MgZn7Se8 in F-43m, cubic, I_Se center, site 16e of an ordered alloy, 4 Zn neighbours, ⟨d⟩ = 2.47 Å / r²SCAN / Bader charge of the I atom (defect charge +1): -0.44 e